1. monoclinic Cu-Al compound CuAl₃ (C2/c): DFT-r2SCAN cell parameter a 5.475 Å, cell parameter along the b axis 11.02 Å, cell parameter along the c axis 4.743 Å, mass density 4.083 g cm⁻³, avg. NN distance rNN 2.694 Å, angle between the a and c axes of the conventional cell 124.8 deg